Task: estimate the r2SCAN+D3(BJ) result for monoclinic C18H10Cl2N2 [P2_1/c] (remark: doubtful).
Answer: m_e* 3.67 mₑ

Task: estimate the HSE result for trigonal Ga2SiGeO6 [P31m] (at a pressure of 6 GPa).
Answer: m_e* 0.35 mₑ

Task: estimate the HSE result for CsMg4SbAs2 [P4/mmm] (-1% biaxial strain in the (100) plane) (remark: doubtful).
Answer: m_e* 0.23 mₑ

Q: What does GGA-PBEsol give for rhombohedral Zn3Be2Se5 [R3m]?
A: The m_e* is 0.14 mₑ.

Task: estimate the MS0 result for trigonal AcLi3Sb2 [P-3m1].
Answer: m_e* 0.24 mₑ

Task: estimate the r²SCAN result for trigonal NiSrSO6 [P312] (under biaxial strain of -0.5% in the (0001) plane).
Answer: m_e* 3.00 mₑ

Task: estimate the r2SCAN+D3(BJ) result for CTe2 [Pbcn] (remark: doubtful).
Answer: m_e* 0.70 mₑ

Q: What does rVV10 give for monoclinic C7H3F2P [P2_1/m]?
A: The m_e* is 2.46 mₑ.

Task: estimate the r2SCAN+rVV10 result for triclinic C6H9N5Pd [P-1] (at a pressure of 4 GPa) (remark: doubtful).
Answer: m_e* 3.98 mₑ

Q: What does HSE give for tetragonal Ga5PAs2Sb2 [I-4m2]?
A: The m_e* is 0.06 mₑ.

Q: What does BLYP give for NaBaTiBiO6 [F-43m]?
A: The m_e* is 0.35 mₑ.

Task: estimate the DFT-LDA result for orthorhombic PbCO3 (lead carbonate) [Pmmn] (at a pressure of 4 GPa).
Answer: m_e* 1.28 mₑ